DFT results

Si(100)-(2×1), with one H on each dimer atom, etch step (*Si)SiCl3 + HCl(g) → *SiH + SiCl4(g) (HCl breaking the last Si-Si back bond; once the site has reacted with 2 HCl), 1.18 nm² cell by transition-state theory on HSE06-D3(BJ)//r²SCAN+rVV10 (remark: r2SCAN+rVV10 missed its lab check on barriers; a lower path may exist; other bonds change too) -> lg(r/s⁻¹) per free surface site at 25 °C, starting from the gas at a pressure of 1 Torr -32.3, lg(r/s⁻¹) per free surface site at 250 °C, starting from the gas at a pressure of 1 Torr -17.2, lg(r/s⁻¹) per free surface site at 600 °C, starting from the gas at a pressure of 1 Torr -9.0, log10 of the rate coefficient in s⁻¹ for crossing the activation barrier from the adsorbed state, 25 °C -26.5, log10 of the rate coefficient in s⁻¹ for crossing the activation barrier from the adsorbed state, 250 °C -10.3
α-cristobalite SiO<sub>2</sub>(101) at a single-silanol coverage of 4.9 groups/nm², etch step (*O)3Si(SH) + HF(g) → (*O)2SiF(SH) + *OH (HF breaking the Si-O back bond), A<sub>cell</sub> = 1.63 nm² by transition-state theory on RPBE//r²SCAN+rVV10 (remark: r2SCAN+rVV10 missed its lab check on barriers) -> log10 of the rate of passage through the TS in s⁻¹ per free site from the gas-phase reactant at 1 Torr and 25 °C -17.1, log10 of the rate of passage through the TS in s⁻¹ per free site from the gas-phase reactant at 1 Torr and 250 °C -8.8, log10 of the rate of passage through the TS in s⁻¹ per free site from the gas-phase reactant at 1 Torr and 600 °C -4.4, log₁₀[k(25 °C)/s⁻¹] for reaction from the adsorbed complex -11.7, log₁₀[k(250 °C)/s⁻¹] for reaction from the adsorbed complex -1.6, log₁₀[k(600 °C)/s⁻¹] for reaction from the adsorbed complex 3.7
otherwise hydrogen-terminated Si(110) surface, reaction GeH4(g) → GeH3* + H* (dissociative adsorption; GeH3 goes to the Si atom and H to the Ge atom) at two bonded surface atoms (bare Si and bare Ge), in-plane supercell area 1.25 nm² by transition-state theory on r²SCAN+rVV10 (remark: this method missed its lab check on barriers; a lower path may exist; one fragment hasn't reached its own site) -> log rate (base 10, s⁻¹ per free site) with the gas at 1 Torr as the initial state, at 400 °C 1.4, log rate (base 10, s⁻¹ per free site) with the gas at 1 Torr as the initial state, at 600 °C 1.9, log rate (base 10, s⁻¹ per free site) with the gas at 1 Torr as the initial state, at 800 °C 2.2, log rate (base 10, s⁻¹ per free site) with the gas at 1 Torr as the initial state, at 1000 °C 2.5, lg(k/s⁻¹), adsorbed state → TS, at 400 °C 8.3, lg(k/s⁻¹), adsorbed state → TS, at 600 °C 9.3